First-principles data

| compound | system | theory | remark | isotropic part of the zinc-67 hyperfine coupling [MHz] | Zn-67 anisotropic HFCC A_dip (A∥ = A_iso + 2A_dip) [MHz] |
|---|---|---|---|---|---|
| zinc oxide | In_Zn-V_Zn complex, charge 0, spin 1/2, about C1 symmetry, nucleus: Zn with 4 O at 1.94 to 2.00 Å, 2.0 Å from the atom with the most spin | HSE06 | the isotropic part lacks core polarization | -18.9 | -1.74 |